GGA-PBE predicts that Li6TeO6 (R-3) (+2.4% biaxial strain in the (0001) plane) (remark: doubtful) has a direction-averaged hole mass mh (harmonic mean) of 5.834 m_e and a strain-induced change in total energy of 4.440 meV/atom.

SCAN predicts that MgCdZn₂Si₂O₈ (C2, monoclinic) ((010) in-plane biaxial strain of -0.5%) (remark: doubtful) has a direction-averaged hole mass mh (harmonic mean) of 2.855 m_e.

PBE+U predicts that Cu₂InGaO₄ (P3̄m1, trigonal) (remark: doubtful) has a direction-averaged hole mass mh (harmonic mean) of 2.261 m_e.

rev-vdW-DF2 predicts that TeI₂ (tellurium diiodide) (P4₂/mnm, tetragonal) has a direction-averaged hole mass mh (harmonic mean) of 0.475 m_e.